DFT results

Crystal, Symmetry, System, Method, Remark, Result
amorphous InGaO_x (In/Ga = 2/1), -, "Ga atom (bonded to 5 O; 2.86 Å from the defect) at an O vacancy (charge 0; the missing O was bonded to 2 In and 2 Ga; nearest metals In at 1.7 Å, Ga at 1.7 Å, In at 2.1 Å, Ga at 2.9 Å and Ga at 3.6 Å)", HSE06 on r2SCAN geometries, such values missed their lab check; a learned potential made the glass; includes a lasting rearrangement of the glass, ⁷¹Ga quadrupole coupling constant (C_Q) -21.4 MHz
tetragonal ordered In0.5Al0.5P, #115, zirconium substituting for aluminum (ZrAl), DFT (r2SCAN), the spin is unsure, "unpaired electron count at charge +1 0.0; unpaired electron count at charge 0 1; unpaired electron count at charge -1 2; Zr site-projected magnetic moment inside the PAW augmentation sphere, defect charge -1 0.93 μ_B"
alpha-aluminum(III) oxide, #167, "calcium–hydrogen defect pair (Ca_Al–H_i), charge +2, spin 1, about C1 symmetry, nucleus: O with 4 Al at 1.87 to 2.19 Å and 1 O at 2.15 Å, with the most spin", PBEsol on HSE06 geometries, -, isotropic ¹⁷O HFCC -16.9 MHz; anisotropic ¹⁷O hyperfine coupling constant b (A∥ = a + 2b) -34.0 MHz; ¹⁷O quadrupole coupling constant -6.68 MHz; net unpaired spin inside the atomic Voronoi polyhedron 0.423 electrons
rutile-phase GeO2 (space group P42/mnm) with 2.08% of the Ge atoms replaced by Sb (7.5×10²⁰ cm⁻³), -, "neutral dopants on a regular lattice, r2SCAN cell of the dopant-free crystal, SOC off", LAK on r2SCAN geometries, not checked against measurements, rigid-band EF − E_CBM of the pure host at equal electron concentration 0.874 eV; N(EF) of the undoped host with rigid bands filled to the same electron concentration 1.6e+21 per eV per cm³
"amorphous multicomponent oxide with In, Ga and Zn cations in a mole ratio of 2:3:1", -, "O atom (bonded to 1 In and 2 Ga; to 2 In and 2 Ga without the defect; 2.33 Å from the defect) at an O vacancy holding one H (charge -1; as H on metal; the missing O was bonded to 2 In and 2 Ga; nearest metals Ga at 1.8 Å, In at 2.4 Å, Ga at 2.5 Å, In at 3.1 Å and In at 3.3 Å)", DFT (r2SCAN), "not checked against measurements; a learned potential made the glass; it may ionize in a larger cell; metals trap two of the electrons, and in HSE06 such forms are almost never as stable as charge +1; without the cell's charged background, about 0.2 eV higher per unit of positive charge; with the core hole its sign may differ", "initial-state chemical shift of the O 1s binding energy from its mean in the defect-free film 0.50 eV; initial-state contribution to the O 1s binding energy shift, referenced to the same atom with no defect present 0.04 eV"
"amorphous multicomponent oxide with In, Ga and Zn cations in a mole ratio of 1:4:1", -, "O atom (bonded to 3 Ga and 1 Zn at 1.86 to 2.26 Å), no defects, quench #3", LAK on r2SCAN geometries, such values missed their lab check; a learned potential made the glass, NQCC C_Q for ¹⁷O 3.23 MHz
monoclinic gallium sesquioxide, -, "nitrogen–vacancy defect pair (NO–VO), at O sites with 3 Ga neighbors (average 1.91 Å) and 4 Ga neighbors (average 2.01 Å), spin moment 0 μB in the +1 charge state and 1 μB in the 0 charge state, with the +1 charge state in a metastable structure", DD-r2SCAN, one charge is never the lowest (negative U); the host also self-traps holes; such values missed their lab check, vertical emission energy for radiative capture of a hole by the defect in charge state 0 2.25 eV
"AlN(10-10), with one NH2 on each top Al and one H on each top N", -, "N atom (in C2H8AlN2; bonded to H, N and Al; accepting 2 H bonds from N, donating an H bond to N) of the adsorbed product of the step N-AlEt2* + N2H4 → N-AlEt(NHNH2)* + C2H6 (earlier: AlEt3 monomer binds at N-H and loses Et as C2H6), coverage 1.08 per nm²", PBEsol ΔSCF on r2SCAN+rVV10 geometries, not checked against measurements; the product may have lower forms, N 1s XPS chemical shift referenced to the N atom bonded to N and 2 H in the free N2H4 molecule -3.69 eV
monoclinic zirconium(IV) oxide, #14, "phosphorus substituting for oxygen (PO), 4e Wyckoff site, 3 Zr + 1 O neighbours, mean distance 2.21 Å, chemical potentials set to the elemental phases", hybrid DFT (HSE06), an unsure finite-size correction; not checked against measurements, formation energy E_f of the defect with charge +7 for a Fermi level at the top of the valence band -11.82 eV
elemental silicon, #227, "ordered alloy with N substituting for 1 of 16 Si atoms, electrically neutral R3m cell of Si15N, tensile test along [111], fully relaxed apart from the imposed strain", DFT-PBEsol, "the cell distorts with no load, and only one orientation of that was followed", true tensile stress σ at ε = 15% 15.8 GPa; true tensile stress σ at ε = 17.5% 16.5 GPa; true tensile stress σ at ε = 18.7% 16.5 GPa; true tensile stress σ at ε = 20% 16.5 GPa; true tensile stress σ at ε = 22.5% 15.3 GPa
gas-phase protolysis Pt(acac)2 + HN(CH3)2 → Pt(N(CH3)2)(acac) + Hacac, -, "Hacac: acetylacetone (enol), acac: acetylacetonate", ωB97X-D3(BJ), -, "bond length r(Pt–O) (reactant 1, reacting bond) 1.99 Å; MBO(Pt–O) for the reacting bond in the first reactant 1.21; Pt Hirshfeld charge (first reactant) 0.34 e; separation between the H and N atoms of the second reactant's reacting bond 1.01 Å; H-N Mayer BO (reacting bond, reactant 2) 0.98"
"ZrO2:La (Pca2₁, 6.25% cation-site substitution, 1.56% of O sites vacant for charge balance)", -, "in-plane lattice fixed to the polar phase's (111) plane at +2% biaxial strain, most stable orientation of this phase, one Zr30La2O63 special quasirandom structure", HSE06 on r2SCAN+rVV10 geometries, not checked against measurements, "highest occupied energy level vs. that of the ferroelectric Pca2_1 film, aligned on the anions 0.00 eV; CBM relative to the polar Pca21 film's CBM, anion-aligned 0.00 eV"
neutral hydrolysis in water of the Si–C linkage in Si(OH)3–CF3 (cluster model of a low-k film as made or after plasma exposure), -, "associative mechanism, in pure water, 3 extra water molecules treated explicitly", ωB97M-V/SMD//B3LYP-D4, this method missed its lab check; the change with temperature is unreliable, "ΔG‡(80 °C, largest rise from reactants or any earlier minimum) 102.0 kJ mol⁻¹; log10 of the Eyring rate constant per bond (s⁻¹) in pure water at 80 °C -2.2; ΔG‡(160 °C, largest rise from reactants or any earlier minimum) 117.2 kJ mol⁻¹; log10 of the Eyring rate constant per bond (s⁻¹) in pure water at 160 °C -1.2"
rutile tin(IV) oxide, #136, "bismuth substituting for tin (BiSn), total spin moment of 0 μB in the +1 charge state and 1 μB in the 0 charge state", HISS, from an extrapolated curve; such values missed their lab check, Franck–Condon relaxation energy in charge state 0 after a vertical transition from charge state +1 1.11 eV; Huang–Rhys factor S for relaxation in charge state 0 from the geometry of charge state +1 18
ordered Hf0.5Zr0.5O2, #2, "calcium substituting for zirconium (CaZr), alloy with ordered site occupancies", hybrid DFT (HSE06), a charge may not be stable, "maximum stable charge state, q_max 2 e"
Co(iPr-amd)2 adsorbed on Co/Si-terminated CoSi(100) precovered with 2.6 CH3 per nm², -, "1.56 nm² cell, iPr-amd: N,N'-diisopropylacetamidinate", rev-vdW-DF2, a bond is so stretched that an adsorbate may be little more than its pieces, minimum bond length from adsorbed-species cobalt to surface silicon 2.23 Å; shortest Co(adsorbate)–Co(surface) bond length 2.51 Å; minimum bond length from adsorbed-species nitrogen to surface silicon 1.87 Å; minimum bond length from adsorbed-species nitrogen to surface cobalt 2.02 Å; maximum C–C bond distance in the adsorbate 1.55 Å; length of the longest C-N bond within the adsorbed species 1.50 Å